wurtzite GaN in P63mc, Ge on N's site, net spin 1 μB at charge 0 and 0 μB at charge -1
functional: HISS + one-dimensional multiphonon theory with HSE06 coupling
remark: other routes probably dominate; such values missed their lab check badly, and real capture can be far faster
electron capture cross section by direct multiphonon emission at 300 K for the defect in charge state 0: 2.6e-24 cm²

4H-silicon carbide, Si-site Ir (Ir<sub>Si</sub>), Si_h site, net magnetic moment 2 μB when the charge is -1 and 3 μB when it is -2
functional: r²SCAN + one-dimensional multiphonon theory with HSE06 coupling
remark: such values missed their lab check badly, and real capture can be far faster
electron capture cross section by direct multiphonon emission at 300 K for the defect in charge state -1: 2.8e-17 cm²

diamond cubic silicon, Au–Al defect pair (Au<sub>Si</sub>–Al<sub>Si</sub>), spin state with total moment 1 μB for defect charge -1 and 0 μB for defect charge -2
functional: DD-r²SCAN + one-dimensional multiphonon theory with HSE06 coupling
remark: such values missed their lab check badly, and real capture can be far faster
electron capture cross section by direct multiphonon emission at 300 K for the defect in charge state -1: 3.9e-17 cm²

sapphire (alumina), O-site S (S<sub>O</sub>), M<sub>tot</sub> = 1 μ_B at q = +3, M<sub>tot</sub> = 0 μ_B at q = +2, metastable state at q = +3
functional: HSE06 + one-dimensional multiphonon theory
remark: one charge is never the lowest (negative U); the repulsion is overstated; depends on where the coupling is taken; such values missed their lab check badly, and real capture can be far faster
direct multiphonon hole capture cross-section at 300 K, charge state +2: 5.3e-22 cm²
direct multiphonon hole capture cross-section at 150 K, charge state +2: 2.8e-24 cm²
direct multiphonon hole capture cross-section at 450 K, charge state +2: 8.8e-21 cm²
hole trapping coefficient at 300 K via direct multiphonon emission, trap charge state +2 prior to capture: 4.2e-15 cm³/s
apparent activation energy E<sub>σ</sub> for hole capture at charge +2, from the cross-section near 300 K: 0.19 eV

monoclinic zirconia, Zr-site Li (Li<sub>Zr</sub>), spin state with total moment 1 μB for defect charge 0 and 0 μB for defect charge -1
functional: r²SCAN + one-dimensional multiphonon theory with HSE06 coupling
remark: the host also self-traps holes; from an extrapolated curve; near or past the s-wave limit, so it only shows fast capture; such values missed their lab check badly, and real capture can be far faster
direct multiphonon hole capture cross-section at 300 K, charge state -1: 3.7e-13 cm²

InGaZnO4 in P2/m, N on O's site next to a vacancy of O, with its cations ordered, on the O site with 2 Ga + 2 Zn neighbours at a mean 1.99 Å and the O site with 2 Ga + 2 Zn neighbours at a mean 2.03 Å, net spin 1 μB at charge 0 and 0 μB at charge -1
functional: r²SCAN + one-dimensional multiphonon theory with HSE06 coupling
remark: one charge is never the lowest (negative U); one charge would lose its carrier to a band; from an extrapolated curve; other routes probably dominate; such values missed their lab check badly, and real capture can be far faster
direct multiphonon hole capture cross-section at 300 K, charge state -1: 1.7e-17 cm²

α-quartz silica in P3<sub>2</sub>21, O-site N (N<sub>O</sub>), spin state with total moment 2 μB for defect charge +1 and 1 μB for defect charge 0
functional: HSE06 + one-dimensional multiphonon theory
remark: such values missed their lab check badly, and real capture can be far faster
direct multiphonon hole capture cross-section at 300 K, charge state 0: 3.5e-15 cm²
direct multiphonon hole capture cross-section at 150 K, charge state 0: 5.4e-15 cm²
direct multiphonon hole capture cross-section at 450 K, charge state 0: 2.6e-15 cm²
hole trapping coefficient at 300 K via direct multiphonon emission, trap charge state 0 prior to capture: 2e-08 cm³/s
apparent activation energy E<sub>σ</sub> for hole capture at charge 0, from the cross-section near 300 K: -0.02 eV

monoclinic hafnium oxide, Au in an interstitial position (Au<sub>i</sub>), spin state with total moment 1 μB for defect charge 0 and 0 μB for defect charge -1
functional: HISS + one-dimensional multiphonon theory with HSE06 coupling
remark: one charge is never the lowest (negative U); one vibration describes it poorly; depends on where the coupling is taken; such values missed their lab check badly, and real capture can be far faster
electron capture cross section by direct multiphonon emission at 300 K for the defect in charge state 0: 1.2e-17 cm²

β-gallium oxide, Ga-site Mn (Mn<sub>Ga</sub>), Ga site in a shell of 6 O, mean radius 2.00 Å, charge states 0 and -1 with net moments of 4 μB and 5 μB respectively
functional: r²SCAN + one-dimensional multiphonon theory with HSE06 coupling
remark: the host also self-traps holes; from an extrapolated curve; other routes probably dominate; such values missed their lab check badly, and real capture can be far faster
direct multiphonon hole capture cross-section at 300 K, charge state -1: 1e-19 cm²

β-Si3N4 in P63/m, interstitial Rh, net spin 0 μB at charge -1 and 1 μB at charge -2
functional: r²SCAN + one-dimensional multiphonon theory with HSE06 coupling
remark: one charge is never the lowest (negative U); such values missed their lab check badly, and real capture can be far faster
electron capture cross section by direct multiphonon emission at 300 K for the defect in charge state -1: 8.5e-20 cm²

wurtzite AlN in P63mc, Be on Al's site next to a vacancy of Al, net spin 1 μB at charge +1 and 0 μB at charge 0, in a metastable form at charge +1
functional: DD-r²SCAN + one-dimensional multiphonon theory with HSE06 coupling
remark: the same atoms are lower as another defect; may be a broken-symmetry spin state; the spin is unsure; the carrier changes its orbital on the way; from an extrapolated curve; near or past the s-wave limit, so it only shows fast capture; such values missed their lab check badly, and real capture can be far faster
direct multiphonon hole capture cross-section at 300 K, charge state 0: 6.6e-14 cm²

zinc-blende SiGe, Si-site Rh (Rh<sub>Si</sub>), alloy with ordered site occupancy, spin-only moment 1 μ_B at charge state 0, 0 μ_B at charge state -1
functional: r²SCAN + one-dimensional multiphonon theory with HSE06 coupling
remark: the same atoms are lower as another defect; the carrier changes its orbital on the way; a real capture probably passes through an excited state; from an extrapolated curve; depends on where the coupling is taken; such values missed their lab check badly, and real capture can be far faster
electron capture cross section by direct multiphonon emission at 300 K for the defect in charge state 0: 1.6e-15 cm²